Simulation summary

* Cd4HgSeTe4 (space group Cm): Stillinger-Weber (force field) (remark: without LO-TO splitting) highest Γ-point phonon frequency 234 cm⁻¹
* PdSnSe4 (space group P2/m): rVV10 (remark: without LO-TO splitting) highest Γ-point phonon frequency 210 cm⁻¹
* LaCu2P2 (space group P4/nmm): PET-MAD-S 1.6 (machine-learned potential) (remark: without LO-TO splitting) highest Γ-point phonon frequency 306 cm⁻¹
* Sn2GeSiO8 (space group Imm2): PBEsol (remark: without LO-TO splitting) highest Γ-point phonon frequency 825 cm⁻¹
* Bi2PoSe2 (space group R3m): PET-MAD-S 1.6+D3(BJ) (machine-learned potential) (remark: without LO-TO splitting) highest Γ-point phonon frequency 157 cm⁻¹
* CuInSn (space group F-43m): PET-OMAD-S (machine-learned potential) (remark: without LO-TO splitting) highest Γ-point phonon frequency 143 cm⁻¹
* Na2ZrTeO6 (space group R-3): SevenNet-l3i5+D3(BJ) (machine-learned potential) (remark: without LO-TO splitting) highest Γ-point phonon frequency 832 cm⁻¹
* Hf2RuRh (space group P4/mmm): PBEsol (remark: without LO-TO splitting) highest Γ-point phonon frequency 188 cm⁻¹
* Ag8P (space group I4/mmm): PBEsol (remark: without LO-TO splitting) highest Γ-point phonon frequency 161 cm⁻¹
* RuPtO4 (space group P21/c): MACE-MPA-0 (machine-learned potential) (remark: without LO-TO splitting) highest Γ-point phonon frequency 585 cm⁻¹
* LiFeSn2O6 (space group C2/c): rigid-ion Morse (force field) (remark: not the ground state; without LO-TO splitting) highest Γ-point phonon frequency 792 cm⁻¹
* MgAu7Al2 (space group I4/mmm): PET-MAD-S 1.6 (machine-learned potential) (remark: without LO-TO splitting) highest Γ-point phonon frequency 294 cm⁻¹
* SnWMoS6 (space group Cm): MACE-MPA-0+D3(BJ) (machine-learned potential) (remark: without LO-TO splitting) highest Γ-point phonon frequency 408 cm⁻¹
* Hf2Co6B (space group Fm-3m): PET-OMat-S (machine-learned potential) (remark: without LO-TO splitting) highest Γ-point phonon frequency 641 cm⁻¹
* BaIrCu (space group C2/m): PBEsol (remark: without LO-TO splitting) highest Γ-point phonon frequency 237 cm⁻¹
* GaMoO4F (space group P4/nmm): PBEsol (remark: without LO-TO splitting) highest Γ-point phonon frequency 981 cm⁻¹
* CaAg2Sn (space group Pmmn): PET-OMat-S (machine-learned potential) (remark: doubtful: it relaxed to a cell whose proportions differ from the given one's by over 8%; without LO-TO splitting) highest Γ-point phonon frequency 171 cm⁻¹
* ScPb2BiO6 (space group P21/c): PBEsol (remark: without LO-TO splitting) highest Γ-point phonon frequency 660 cm⁻¹
* CdBiSb (space group P3m1): PET-OMat-S (machine-learned potential) (remark: without LO-TO splitting) highest Γ-point phonon frequency 105 cm⁻¹
* Ni3AuSn6 (space group R-3m): MACE-MPA-0 (machine-learned potential) (remark: without LO-TO splitting) highest Γ-point phonon frequency 184 cm⁻¹
* Al2NP (space group R3m): PBEsol (remark: without LO-TO splitting) highest Γ-point phonon frequency 641 cm⁻¹
* SrYZn2Ga2 (space group P-3m1): MACE-MPA-0 (machine-learned potential) (remark: without LO-TO splitting) highest Γ-point phonon frequency 181 cm⁻¹
* La2CrGa6 (space group Fm-3m): PET-OMat-S (machine-learned potential) (remark: not the ground state; without LO-TO splitting) highest Γ-point phonon frequency 223 cm⁻¹
* ZrNbRuC (space group P-6m2): MACE-MPA-0 (machine-learned potential) (remark: without LO-TO splitting) highest Γ-point phonon frequency 535 cm⁻¹